Computed values

RuTi (space group Pm-3m), dissolved Mg, rich limits set by the pure elements or spontaneous vacancies, ignoring other compounds by optB86b-vdW on r2SCAN geometries (remark: the same calculation in r2SCAN missed its lab check; may not be converged with the cell's size; this route is in doubt) -> Ru-rich equilibrium activation enthalpy of diffusion via V_Ti, with its most stable site as the zero of energy 4.83 eV, equilibrium activation energy Q for diffusion via Ti vacancies in the Ti-rich limit, measured from its lowest-energy site 6.58 eV